## TiCoSn (P6<sub>3</sub>/mmc), neutral cobalt vacancy, 36-atom cell
AM05 results
density of electronic states g(E) within roughly 0.4 eV on either side of the Fermi level: 0.919 states/eV per atom

## KGaSe<sub>2</sub> (C2/c)
r2SCAN results
formation energy per atom: -1.10 eV per atom

## ScTiNi2 (P4/mmm), Pt substituting for Ni, 25% Pt
r2SCAN results
lattice constant a: 3.055 Å
c: 6.519 Å
mean dopant-site bond length (CN = 13): 2.854 Å
atomic volume change ΔΩ/Ω<sub>0</sub>: 4.378 %

## hexagonal Fe<sub>3</sub>Sn, platinum substitutional on tin, 1 in 6
r2SCAN results
remark: doubtful
total magnetic moment per cell: 47.8 μB